{"compound": "ZrSe5", "space_group": "Cmcm", "method": "rev-vdW-DF2", "ρ [g/cc]": 5.13, "ΔE vs. competing phases [meV atom⁻¹]": 20, "N(EF) [per eV per atom]": 0.01}
{"compound": "Ca3PdP2(102) slab", "space_group": "Pnma, #62", "method": "DFT (r2SCAN)", "specific surface energy [J m⁻²]": 0.92}
{"compound": "SrMg5Al2(103) slab", "space_group": "Immm, #71", "method": "DFT (r2SCAN)", "specific surface energy [J m⁻²]": 0.74}
{"compound": "Sc2CS", "space_group": "R-3m, #166", "method": "DFT (r2SCAN)", "E_form [eV per atom]": -1.55}
{"compound": "Rb2CdSnTe4", "space_group": "I-42m, #121", "method": "r²SCAN+rVV10", "mean atomic volume [Å³ per atom]": 35.9}
{"compound": "Tm4Rh7Ge6(110) slab", "space_group": "Im-3m, #229", "method": "DFT (r2SCAN)", "specific surface energy [J m⁻²]": 1.78}
{"compound": "Bi23AuTe24Se24(11-1) slab", "space_group": "Cm, #8", "method": "r²SCAN+rVV10", "specific surface energy [J m⁻²]": 0.36}
{"compound": "Rb3Se5", "space_group": "P1", "method": "r²SCAN+rVV10", "calculated band gap [eV]": 1.04}
{"compound": "Mg8Cd23SnSe32", "space_group": "P-42m, #111", "method": "HSEsol", "calculated band gap [eV]": 0.93}
{"compound": "Th5AsS4", "space_group": "Immm, #71", "method": "DFT-PBEsol", "mean atomic volume [Å³ per atom]": 23.3}
{"compound": "PrPt2Zn4", "space_group": "P4_2/mnm, #136", "method": "DFT (r2SCAN)", "shear modulus of elasticity [GPa]": 28, "Young modulus [GPa]": 79}
{"compound": "Ti4AlSi7", "space_group": "I-4m2, #119", "method": "DFT (r2SCAN)", "bulk modulus B0 [GPa]": 136}